formula & case & theory & remark & E_seg relative to the most stable bulk Cu site (negative = bound) [eV] \\
\hline
boundary diffusion of O in fcc Cu along the Σ11 (332)[1-10] symmetric tilt boundary & - & r²SCAN & this method missed its lab check & -1.00 \\
interfacial diffusion of Mg at the Cu(111)/TaN(0001) coincidence interface with N-terminated WC-type TaN & matched at 4:3 surface cells, rotated by 30°, TaN strained by -0.6% and -0.6% & RPBE & the same calculation in r2SCAN missed its lab check; an idealized interface & -1.10 \\